Computed values

Calculations on triclinic Al₃Ga₃P₅As [P1] with GFN1-xTB (tight binding) yield a longitudinal sound speed in the polycrystalline material of 5.829 km s⁻¹, a vt (polycrystal) of 3.307 km s⁻¹ and a Debye temperature (elastic) of 390.7 K.